{"formula": "IrSbTe3", "sg": "Pc", "case": "no spin", "xc": "r2SCAN+rVV10", "mean atomic volume [A^3/atom]": 26.8}
{"formula": "La3Ru7", "sg": "P63/mcm", "xc": "DFT-r2SCAN", "mean atomic volume [A^3/atom]": 19.9}
{"formula": "InAlNbSe5", "sg": "C2", "xc": "r2SCAN+rVV10", "mean atomic volume [A^3/atom]": 25.9}
{"formula": "YTi2O5", "sg": "Pmn21", "xc": "r2SCAN+U", "mean atomic volume [A^3/atom]": 12.8}
{"formula": "CrSeI", "sg": "Pmmn", "xc": "r2SCAN+rVV10", "mean atomic volume [A^3/atom]": 27.4}
{"formula": "Zr3CO4", "sg": "R-3m", "xc": "r2SCAN+rVV10", "mean atomic volume [A^3/atom]": 11.6}
{"formula": "Sc2SnGe", "sg": "C2/m", "xc": "DFT-r2SCAN", "mean atomic volume [A^3/atom]": 21.4}
{"formula": "Mg3NiSb", "sg": "Pbam", "xc": "r2SCAN+rVV10", "mean atomic volume [A^3/atom]": 20.1}
{"formula": "K4LiSn2N3", "sg": "P1", "xc": "DFT-r2SCAN", "mean atomic volume [A^3/atom]": 30.2}
{"formula": "AgGeSb2", "sg": "I-42d", "xc": "r2SCAN+rVV10", "mean atomic volume [A^3/atom]": 29.3}
{"formula": "PtAu2O5", "sg": "P2/m", "xc": "DFT-r2SCAN", "mean atomic volume [A^3/atom]": 13.2}
{"formula": "Sr8Fe3Ga4CrP4O12", "sg": "P-42m", "xc": "DFT-r2SCAN", "mean atomic volume [A^3/atom]": 14.9}